{"compound": "In2ScY2", "space_group": "P4/mbm, no. 127", "system": "(100) slab, 11.7 Å film", "method": "PET-MAD-S 1.6 (machine-learned potential)", "surface energy [J/m²]": 1.4}